C6H8N2O2 (space group P21/c) (at 3 GPa) was studied in DD-PBE0, where its calculated band gap equals 4.01 eV.
Within DFT-PBEsol, Mn3Si (space group Pm-3n) (at 4 gigapascals) is found to have a lattice constant a of 4.374 Å, a density of 7.657 g/cm³, a mean distance to the nearest neighbour of 2.251 Å, a shortest distance from Mn to its first shell of neighbours of 2.187 Å, a longest distance from Mn to its first shell of neighbours of 2.678 Å and a change in volume of -1.426 %. As measured, Mn3Si (high temperature form) at ambient pressure has a density of 6.6 g/cm³ (pycnometry).